Calculated properties

| formula | symmetry | system | theory | remark | specific surface energy [J/m²] |
|---|---|---|---|---|---|
| NaMnCl3 | R-3 | (10-11) surface, 5.4 Å film | DFT (r2SCAN) | - | 0.3 |
| Co₂MoSi₃Ti₃(010) surface | #38 | 21.5 Å film | hybrid DFT (HSE06) | doubtful: it includes the strain energy of another functional's geometry | 2.8 |